Simulation summary

When a C atom (bonded to 3 H and Ga, and to Al of the surface) of intact adsorbed GaMe3 on bare alpha-Al$_{2}$O$_{3}$ (0001) (coverage 0.73 per nm²) is calculated with r2SCAN on r2SCAN+rVV10 geometries (remark: at best metastable, as a reacted form is lower), the ground-state partial charge on C from Bader analysis is -0.74 e, the final-state partial charge on C from Bader analysis, including the charge of the core hole is -1.38 e and the adsorbate's uptake of Bader electrons in response to core ionisation (overstates the charge transfer) is 0.16.
When the gas-phase reaction TiCl3(Me-amd) → TiCl2(Me-amd) + Cl (Me-amd: N,N'-dimethylacetamidinato) is calculated with ωB97M-V//PBE0-D3(BJ), the DH_298 (bond dissociation enthalpy) is 306.7 kJ mol⁻¹, the reaction Gibbs free energy at 298 K and 1 bar is 268 kJ mol⁻¹, the reaction Gibbs free energy at 500 K and 1 bar is 241 kJ mol⁻¹ and the reaction Gibbs free energy at 700 K and 1 bar is 214 kJ mol⁻¹.